Computed values

At the r²SCAN+rVV10 level, a (100)-oriented surface of Ho1 O4 P1 (I4₁/amd) shows a surface energy of 0.98 J/m2.

At the Meep, on r²SCAN+rVV10 with the gap of HSE06 level, Bi1 Rh1 Se1 (P2₁3) shows a wire-grid extinction ratio at 193 nm of 13.4 dB and a wire-grid transmittance at 193 nm of 26 %.

At the DFT-r2SCAN level, Bi3 O7 Ru1 (C222₁) shows a magnetic moment of 0.00 μB/atom.

According to r²SCAN+U, La2FeCrO6 (P21/c) has a formation energy of -3.02 eV/atom.

According to DFT-r2SCAN, Ge2 Mg6 Si1 (Immm) has a volume of 21.4 Å³/atom.

At the DFT-HSE06 level, Ga1 K2 Na1 P2 (Ibam) shows a formation energy of -0.53 eV/atom.

According to DFT-PBEsol, MgNi3Si2 (P63/mmc) has a resistivity at 300 K of 9.7 μΩ cm.

According to HSEsol, Au2 Ba1 S2 (I4₁/amd) has a formation energy of -1.04 eV/atom.

At the r²SCAN+DMFT at 600 K with no U on the anions level, N2 Sc1 Ti1 (R-3m) shows a weight of the conductivity under 0.5 eV by DMFT, as a share of the bands' of 97 %, a daylight transmittance of a metal's 10 nm film by DMFT of 75 %, a solar absorptance of a flat surface by DMFT of 44.6 %, an absorption coefficient at 5000 nm by DMFT of 55.0 per μm, a reflectance at 5000 nm by DMFT of 96 % and a paramagnet's gap in DMFT's optics of 0.0 eV.

According to Boltzmann equation in r²SCAN+rVV10, CdIn2GeSb4 (I-42m) has a share of the lattice thermal conductivity that is tunnelling between modes at 300 K by the Boltzmann equation in r2SCAN of 1.40 % and a mean width of the phonons, as a share of their frequency, at 300 K by the Boltzmann equation in r2SCAN of 1.29 %.

At the DFT-r2SCAN level, B2 Rh2 Sr1 (I4/mmm) shows a bulk modulus of 101 GPa.

At the r²SCAN+rVV10 level, CuGa2AsSe2 (I-4m2) shows a density of 5.52 g/cm³, an energy above competing phases of 13 meV/atom and a cohesive energy of 3.62 eV/atom.

At the r²SCAN+U with the gap of HSE06, with independent particles level, Cu2 O3 Sr1 (Cmmm) shows a film's extinction coefficient k at 193 nm of 0.61 and a film's refractive index n at 193 nm of 1.77.

At the DFT-r2SCAN level, MgHg2CdS4 (I-42m) shows a lattice thermal conductivity along a at 300 K by the Boltzmann equation in r2SCAN of 1.25 W/(m K), a lattice thermal conductivity along b at 300 K by the Boltzmann equation in r2SCAN of 1.25 W/(m K), a lattice thermal conductivity along c at 300 K by the Boltzmann equation in r2SCAN of 0.69 W/(m K), a free path beyond which half of the heat is carried at 300 K by the Boltzmann equation in r2SCAN of 8.0 nm, a mean lattice thermal conductivity with one isotope of each element at 300 K by the Boltzmann equation in r2SCAN of 1.08 W/(m K) and a share of the heat-carrying phonons' scattering that is by four-phonon collisions at 300 K by the Boltzmann equation in r2SCAN of 35.6 %.

At the DFT-r2SCAN level, a (11-20)-oriented surface of In1 Li1 Mg1 (P6₃/mmc) shows a work function of 3.86 eV.

At the r²SCAN+rVV10 level, Al1 Co4 Fe1 (P3m1) shows a formation energy of -0.23 eV/atom.